Calculated properties

r2SCAN predicts that CsNa2NbO4 (I-42m) has a quadrupole coupling size (Na) of 4.27 MHz, a highest NQR line (Na) of 2.14 MHz, a field gradient Vzz (Nb) of -3.03 ×10²¹ V/m², a field gradient's asymmetry (Nb) of 0.00, a quadrupole coupling size (Nb) of 23.5 MHz and a highest NQR line (Nb) of 3.91 MHz. r2SCAN+rVV10 predicts that CsPdHCl6 (P-1) has a quadrupole coupling size (H) of 0.036 MHz and a highest NQR line (H) of 0.030 MHz.